First-principles data

Calculations on Li2CuHfO4 (lithium copper hafnium oxide) in I-4m2, tetragonal with r2SCAN meta-GGA yield a ρ of 6.83 g/cm³, an E_hull (compound itself excluded from the hull) of 58 meV atom⁻¹ and a cohesive energy of 5.48 eV atom⁻¹.

With DFT (PBE), we obtain for AlCr2O5 (aluminum chromium oxide) in C2/c, monoclinic a ρ of 4.56 g/cm³, an E_hull (compound itself excluded from the hull) of 33 meV atom⁻¹ and a cohesive energy of 5.64 eV atom⁻¹.

With r2SCAN meta-GGA, we obtain for RbCr2RuO8 (rubidium chromium ruthenium oxide) in C2/m, monoclinic a ρ of 3.66 g/cm³, an E_hull (compound itself excluded from the hull) of 16 meV atom⁻¹ and a cohesive energy of 4.84 eV atom⁻¹.

With r²SCAN with spin-orbit coupling, we obtain for In2Te3 (indium telluride) in Cc, monoclinic a r2SCAN spin splitting at the valence band maximum of 17 meV, a valence-band-edge Rashba constant calculated with r²SCAN of 0.40 eV Å, a r2SCAN share of the spin texture along one axis near the VBM of 64 %, an overall weight of one spin axis in the VB-edge spin texture with the r2SCAN meta-GGA of 64 % and a CBM spin splitting (r2SCAN) of 0.000 meV.

Calculations on CsAu3O2 (cesium gold oxide) in Cmcm, orthorhombic with r²SCAN+rVV10 yield a ρ of 9.51 g/cm³ and a cohesive energy of 3.40 eV atom⁻¹.

With DFT (PBE), we obtain for Ni2Ca5B4N6 in P4mm, tetragonal (no spin) an average volume per atom of 13.7 A^3/atom.

With DFT (PBE), we obtain for CuVI3 (copper vanadium iodide) in R-3c, rhombohedral a magnetization M of 0.60 μ_B/atom.

Calculations on SrPuO4 (strontium plutonium oxide) in C2/m, monoclinic with r2SCAN meta-GGA yield a modulus of rigidity (G) of 42 GPa and a modulus of elasticity in tension of 115 GPa.